First-principles data

Formula & Space group & Theory & Remark & Density of states within about 0.4 eV of the Fermi level [states/eV per atom] \\
\hline
Ag5 In2 Sn1 & Pmmm, orthorhombic & r²SCAN & doubtful: the k-mesh, or the interpolation on it, may be too coarse & 0.317 \\